CePu4O10 (space group No. 139) was studied in r2SCAN+U, where its net magnetization equals 0.00 μB per atom.
Within r2SCAN+U+rVV10, K2CrI4 (space group No. 139) is found to have a net magnetization of 0.57 μB per atom.
Within r2SCAN, VCr4Ir5 (space group No. 123) is found to have a net magnetization of 0.00 μB per atom.
Gd4ReBr4 (space group P4/ncc) was studied in r2SCAN+rVV10, where its net magnetization equals 3.22 μB per atom.
CsTi2OSe2 (space group No. 123) was studied in r2SCAN, where its net magnetization equals 0.00 μB per atom.
Within r2SCAN+U, V(PO4)Cl (space group C2/c) is found to have a net magnetization of 0.00 μB per atom.
Within r2SCAN, Ti6CoIn2 (space group No. 189) is found to have a net magnetization of 0.00 μB per atom.
U2SeS (space group No. 166) was studied in r2SCAN, where its net magnetization equals 0.00 μB per atom.
Within r2SCAN, TiV2Rh (space group F-43m) is found to have a net magnetization of 0.20 μB per atom.
Cs2RbAuF6 (space group No. 225) was studied in r2SCAN, where its net magnetization equals 0.00 μB per atom.
Fe6CoIr5 (space group No. 71) was studied in r2SCAN, where its net magnetization equals 2.22 μB per atom.
Within r2SCAN+U, V2O3F (space group Cmcm) is found to have a net magnetization of 0.00 μB per atom.